Calculated properties

| crystal | space group | theory | ε′(633 nm) | imaginary dielectric function ε2(633 nm) |
|---|---|---|---|---|
| IrGaB | No. 63 | DFT-r2SCAN | 10 | 19 |
| In3SnBi2 | No. 15 | r²SCAN+rVV10 | -24 | 33 |